Calculations on NaMgAs (P63/mmc) with LDA yield a calculated band gap of 0.27 eV.
With PBE, we obtain for Cs2TiWI6 (P-3m1) a calculated band gap of 0.00 eV.
Measurements on Si0.5Ge0.5 (alloy, amorphous) find an optical gap of 1.43 eV (film, hydrogenated a-Si,Ge:H, about 50 at.% Ge, magnetron sputtered, Tauc plot). With HSE06, we obtain for SiGe (Cm) (+1% biaxial strain in the (001) plane) a calculated band gap of 1.04 eV.
Calculations on In2Al5P7 (I-4m2) with PBE+D3 yield a calculated band gap of 1.49 eV.
With rev-vdW-DF2, we obtain for orthorhombic HfTa3Si4 (No. 25) a calculated band gap of 0.00 eV.
Calculations on a two-dimensional (2D) nanosheet of boron monophosphide with r²SCAN yield a calculated band gap of 1.09 eV.
With PBEsol, we obtain for WNb3 (P4/mmm) (+1.6% biaxial strain in the (100) plane, other dimensions held) a calculated band gap of 0.00 eV.
Calculations on monoclinic ZrSn2PtSe8 (No. 12) with rSCAN yield a calculated band gap of 0.40 eV.